{"compound": "W", "space_group": "No. 229", "system": "N atoms randomly occupying interstitial sites, 3.0 defects per 100 lattice sites", "method": "r²SCAN on PBEsol geometries", "density of states at the Fermi level [states/(eV atom)]": 0.45}
{"compound": "TaN", "space_group": "P-6m2", "system": "free-standing 0.75 nm diameter [2-1-10] nanowire, 12 atoms per repeat, as Ta6N6", "method": "r2SCAN", "remark": "magnetic here, unlike the bulk, perhaps spuriously; functionals differ widely on its moments", "density of states at the Fermi level [states/(eV atom)]": 0.323}
{"compound": "Al3Zr", "space_group": "No. 139", "system": "randomly distributed Al_Zr substitutional defects, tetragonal D0_23, overall defect site fraction 12.0/100, or 48% on the zirconium sublattice", "method": "PBEsol", "density of states at the Fermi level [states/(eV atom)]": 0.41}
{"compound": "Ir", "space_group": "Fm-3m", "system": "free-standing 0.82 nm diameter [110] nanowire, 10 atoms per repeat", "method": "RPBE on rescaled r²SCAN geometries", "remark": "functionals differ widely on its moments", "density of states at the Fermi level [states/(eV atom)]": 2.07}
{"compound": "WC", "space_group": "No. 187", "system": "randomly located carbon vacancy defects (V_C), concentration 24% on the carbon sublattice, 11.8 per 100 sites overall", "method": "LDA on PBEsol geometries", "density of states at the Fermi level [states/(eV atom)]": 0.39}
{"compound": "Ta", "space_group": "No. 229", "system": "O atoms randomly occupying interstitial sites, 3.0 defects per 100 lattice sites", "method": "PBEsol", "density of states at the Fermi level [states/(eV atom)]": 1.1}
{"compound": "PtSi", "space_group": "No. 62", "system": "isolated [100] wire in vacuum, 0.74 nm in diameter,, 16 atoms per unit cell, composition Pt8Si8", "method": "PBEsol on rescaled r²SCAN geometries", "remark": "partly reconstructed from the ideal cut", "density of states at the Fermi level (broadened, with the Fermi level inside its gap) [states/(eV atom)]": 0.153}
{"compound": "TaAs", "space_group": "No. 109", "system": "isolated [110] wire in vacuum, 1.28 nm in diameter,, 36 atoms per unit cell, composition Ta18As18", "method": "PBEsol + non-self-consistent spin-orbit coupling on rescaled r²SCAN geometries", "remark": "partly reconstructed from the ideal cut", "density of states at the Fermi level [states/(eV atom)]": 0.503}
{"compound": "RhAl", "space_group": "No. 221", "system": "self-supporting film (orientation (110), thickness 1.05 nm), 5-layer slab", "method": "PBEsol + non-self-consistent spin-orbit coupling on rescaled r²SCAN geometries", "density of states at the Fermi level [states/(eV atom)]": 0.332}
{"compound": "TiSi2", "space_group": "Fddd", "system": "free-standing 0.75 nm diameter [100] nanowire, with a the shortest axis and c the longest, 15 atoms per repeat, as Ti5Si10", "method": "PBEsol on rescaled r²SCAN geometries", "remark": "partly reconstructed from the ideal cut", "density of states at the Fermi level [states/(eV atom)]": 0.423}
{"compound": "Mo", "space_group": "No. 229", "system": "randomly distributed Si_Mo substitutional defects, 12.0 defects per 100 lattice sites", "method": "PBEsol", "density of states at the Fermi level [states/(eV atom)]": 0.57}
{"compound": "CuAl2", "space_group": "No. 140", "system": "site-exchange disorder, LRO parameter -0.01, ordered = 1, random = 0", "method": "PBEsol", "remark": "the lattice partly rebuilt itself on relaxing; a cell changed shape, which a film might not allow", "density of states at the Fermi level [states/(eV atom)]": 0.33, "energy above the perfect crystal [eV/atom]": 0.131}
{"compound": "TaP", "space_group": "No. 109", "system": "isolated [100] wire in vacuum, 0.78 nm in diameter,, 10 atoms per unit cell, composition Ta5P5", "method": "r2SCAN", "density of states at the Fermi level [states/(eV atom)]": 0.301}
{"compound": "Au", "space_group": "No. 225", "system": "isolated [110] wire in vacuum, 0.55 nm in diameter,, 4 atoms/cell", "method": "PBEsol + non-self-consistent spin-orbit coupling on rescaled r²SCAN geometries", "density of states at the Fermi level [states/(eV atom)]": 0.312}
{"compound": "IrAl", "space_group": "No. 221", "system": "self-supporting film (orientation (100), thickness 3.14 nm), atomic layers: 21, termination: Al on both faces", "method": "r2SCAN", "remark": "magnetic here, unlike the bulk, perhaps spuriously", "density of states at the Fermi level [states/(eV atom)]": 0.194}
{"compound": "NiAl", "space_group": "No. 221", "system": "isolated [100] wire in vacuum, 2.14 nm in diameter,, 88 atoms per unit cell, composition Al44Ni44", "method": "RPBE on rescaled r²SCAN geometries", "density of states at the Fermi level [states/(eV atom)]": 0.495}
{"compound": "WSi2", "space_group": "I4/mmm", "system": "free-standing 1.03 nm diameter [001] nanowire, 48 atoms per repeat, as W16Si32", "method": "PBEsol on rescaled r²SCAN geometries", "density of states at the Fermi level [states/(eV atom)]": 0.395}
{"compound": "TaC", "space_group": "No. 225", "system": "randomly distributed S_C substitutional defects, concentration 6% on the carbon sublattice, 2.9 per 100 sites overall", "method": "PBEsol", "density of states at the Fermi level [states/(eV atom)]": 0.33}
{"compound": "W2N", "space_group": "No. 141", "system": "randomly distributed Si_W substitutional defects, concentration 18% on the tungsten sublattice, 12.0 per 100 sites overall", "method": "LDA on PBEsol geometries", "remark": "many defects may have changed form on relaxing; not fully relaxed", "density of states at the Fermi level [states/(eV atom)]": 0.41}
{"compound": "IrSi", "space_group": "No. 62", "system": "isolated [001] wire in vacuum, 0.42 nm in diameter,, 6 atoms per unit cell, composition Ir3Si3", "method": "r2SCAN", "remark": "partly reconstructed from the ideal cut; magnetic here, unlike the bulk, perhaps spuriously", "density of states at the Fermi level (broadened, with the Fermi level inside its gap) [states/(eV atom)]": 0.0043}
{"compound": "TiSi", "space_group": "No. 62", "system": "randomly distributed Si_Ti substitutional defects, concentration 12% on the titanium sublattice, 6.2 per 100 sites overall", "method": "r²SCAN on PBEsol geometries", "remark": "many defects may have changed form on relaxing", "density of states at the Fermi level [states/(eV atom)]": 0.42}
{"compound": "CoSi", "space_group": "P213", "system": "free-standing 0.66 nm thick (100) film, 12 atomic layers, both faces Co/Si-terminated and cut 0.87 Å above the next Co/Si layer, with 5.2 F atoms/nm² adsorbed in an ordered layer on the top face", "method": "r2SCAN", "remark": "magnetic here, unlike the bulk, perhaps spuriously; functionals differ widely on its moments", "density of states at the Fermi level (per atom of the conductor) [states/(eV atom)]": 0.396}
{"compound": "Al2Y", "space_group": "No. 227", "system": "randomly distributed Al_Y substitutional defects, concentration 18% on the yttrium sublattice, 5.9 per 100 sites overall", "method": "LDA on PBEsol geometries", "density of states at the Fermi level [states/(eV atom)]": 0.58}
{"compound": "ZrSi", "space_group": "Cmcm", "system": "randomly placed Si vacancies, 6.2 per 100 lattice sites, or 12% of the Si sites", "method": "LDA on PBEsol geometries", "density of states at the Fermi level [states/(eV atom)]": 0.57}
{"compound": "ZrN", "space_group": "No. 225", "system": "self-supporting film (orientation (100), thickness 0.92 nm), 4-layer slab", "method": "PBEsol + non-self-consistent spin-orbit coupling on rescaled r²SCAN geometries", "density of states at the Fermi level [states/(eV atom)]": 0.404}
{"compound": "MoSi2", "space_group": "I4/mmm", "system": "free-standing 1.13 nm thick (110) film, 5 atomic layers, with 5.6 F atoms/nm² adsorbed in an ordered layer on the top face", "method": "r2SCAN", "density of states at the Fermi level (per atom of the conductor) [states/(eV atom)]": 0.242}
{"compound": "HfAl", "space_group": "No. 63", "system": "randomly distributed Al_Hf substitutional defects, concentration 12% on the hafnium sublattice, 6.2 per 100 sites overall", "method": "LDA on PBEsol geometries", "density of states at the Fermi level [states/(eV atom)]": 0.56}
{"compound": "Mo3Si", "space_group": "Pm-3n", "system": "randomly placed Mo atoms on Si sites, 6.2 per 100 lattice sites, or 25% of the Si sites", "method": "LDA on PBEsol geometries", "density of states at the Fermi level [states/(eV atom)]": 0.60}
{"compound": "Ag", "space_group": "No. 225", "system": "self-supporting film (orientation (111), thickness 0.71 nm), 3-layer slab", "method": "r2SCAN", "density of states at the Fermi level [states/(eV atom)]": 0.280}
{"compound": "Mo2N", "space_group": "No. 141", "system": "isolated [100] wire in vacuum, 0.46 nm in diameter,, 6 atoms per unit cell, composition Mo4N2", "method": "PBEsol on rescaled r²SCAN geometries", "remark": "run without spin, though it may be magnetic", "density of states at the Fermi level [states/(eV atom)]": 1.20}
{"compound": "Ta36Al54N10 in amorphous form", "system": "rapidly cooled from the liquid state", "method": "PBEsol", "remark": "a learned potential made the glass", "density of states at the Fermi level [states/(eV atom)]": 0.46}
{"compound": "Al3Ti", "space_group": "No. 139", "system": "site-exchange disorder, D0₂₂-type, Bragg-Williams order parameter 0.00, ordered: 1, random: 0", "method": "r²SCAN on PBEsol geometries", "remark": "a cell changed shape, which a film might not allow", "density of states at the Fermi level [states/(eV atom)]": 0.58, "energy above the perfect crystal [eV/atom]": 0.228}